DFT results

Q: What does DFT-r2SCAN give for La2Fe2Ga in Immm?
A: The avg. Bader charge (La) is 1.11 e, the avg. Bader charge (Fe) is -0.63 e and the avg. Bader charge (Ga) is -0.96 e.

Task: estimate the DFT-r2SCAN result for Ag3ZnF7 in Cm.
Answer: avg. Bader charge (Ag) 1.12 e, avg. Bader charge (Zn) 1.51 e and avg. Bader charge (F) -0.70 e

Task: estimate the r2SCAN+rVV10 result for Ni5IrSe12 in C2/m.
Answer: avg. Bader charge (Ni) 0.49 e, avg. Bader charge (Ir) 0.25 e and avg. Bader charge (Se) -0.23 e

Q: What does r2SCAN+rVV10 give for Ag2ScSn3Te6 in C2/m?
A: The avg. Bader charge (Ag) is 0.24 e, the avg. Bader charge (Sc) is 1.66 e, the avg. Bader charge (Sn) is 0.73 e and the avg. Bader charge (Te) is -0.72 e.

Q: What does DFT-r2SCAN give for LaY2N3 in C2/m?
A: The avg. Bader charge (La) is 1.78 e, the avg. Bader charge (Y) is 1.98 e and the avg. Bader charge (N) is -1.91 e.

Task: estimate the DFT-r2SCAN result for La6RuRhPt2 in R3.
Answer: avg. Bader charge (La) 1.20 e, avg. Bader charge (Ru) -1.81 e, avg. Bader charge (Rh) -1.72 e and avg. Bader charge (Pt) -1.84 e

Task: estimate the r2SCAN+rVV10 result for Ba3FeUSe6 in R-3c.
Answer: avg. Bader charge (Ba) 1.45 e, avg. Bader charge (Fe) 1.01 e, avg. Bader charge (U) 1.90 e and avg. Bader charge (Se) -1.21 e

Task: estimate the r2SCAN+rVV10 result for C32H40N2S2 in P-1.
Answer: avg. Bader charge (C) 0.05 e, avg. Bader charge (H) 0.01 e, avg. Bader charge (N) -1.29 e and avg. Bader charge (S) 0.25 e